First-principles data

| Formula | Method | Remark | Electron Schottky barrier [eV] | Hole Schottky barrier [eV] |
|---|---|---|---|---|
| PtGe2/Cd2SeTe (110) Schottky contact | r2SCAN with HSE06 band edges | this method failed a lab check: a barrier's change between two contacts on one III–V crystal; this method failed a lab check: a barrier's change between two nitrides or other such compounds on Si or Ge | 0.01 | 1.08 |